Calculated properties

O₂₄P₆Ti₃W in R3 by DFT-r2SCAN -> incompressibility 64 GPa
AuGa₆Sr (100) surface in P4/mmm by the study of adsorption in BEEF-vdW (on RPBE's structures) -> Bayesian error estimate σ for the adsorption energy of hydrogen (BEEF-vdW) 0.05 eV, Bayesian error estimate σ for the adsorption energy of oxygen (BEEF-vdW) 0.36 eV, BEEF-vdW error estimate for the adsorption energy of hydrogen relative to that of oxygen 0.36 eV
Ti2V2C3 in C2/m by DFT-r2SCAN -> E_surf for the lowest-energy termination of the most easily formed face 2.13 J m⁻², work function of the most stable termination of the lowest-energy surface 4.14 eV
Ga₂MgTe₄ in I4̄ by DFT-r2SCAN -> formation energy per atom -0.60 eV/atom